1. HfSi (P6_3/mmc): DFT-PBEsol B0 95 GPa